Calculated properties

| crystal | space group | case | theory | remark | result |
|---|---|---|---|---|---|
| Cu2CdSiTe4 | Aem2 | - | B3PW91 | - | median energy of optical excitations 4.870 eV |
| Ga2SiGeO6 | P31m | at 12 GPa | HSE06 | - | calculated electronic band gap 5.43 eV |
| Hf2ZrSnS8 | P1 | at 0.5 GPa | GW (G₀W₀@r2SCAN) | - | calculated electronic band gap 1.53 eV |
| ordered Sn0.8Ge0.2S0.8Se1.2 | P3m1 | - | r2SCAN+D3(BJ) | - | hole effective mass (harmonic mean over directions) 0.596 m_0 |
| LuNiC2 | P4/nmm | - | PBEsol | - | formation enthalpy -0.34 eV/atom |
| WTi2S2Se4 | P3m1 | - | r2SCAN+rVV10 | - | calculated electronic band gap 0.00 eV |
| Ir2Co5 | R-3m | +2.25% biaxial strain in the (0001) plane | PBEsol+DMFT | - | largest long-lived d-shell local moment in the paramagnetic state 0.907 μB; maximum equal-time d-shell moment 1.661 μB; quasiparticle mass enhancement factor m*/m_b 2.130 |
| CS2 | Pnma | - | LDA | doubtful: it includes the strain energy of another functional's geometry | formation enthalpy 0.36 eV/atom |
| Ni2Co3In3 | P-62m | - | optPBE-vdW | - | calculated electronic band gap 0.00 eV |
| Ni4AgPdSn8 | C2/m | -3% biaxial strain in the (001) plane | TASK | - | calculated electronic band gap 0.00 eV |
| Al2BAs3 | Imm2 | +1.5% shear strain between [001] and [100] | LDA | - | calculated minimum vertical band gap 1.039 eV |
| ScZnAlSn | Pmmm | - | PBEsol | without LO-TO splitting | highest-frequency Γ mode without LO–TO splitting 296 cm^-1 |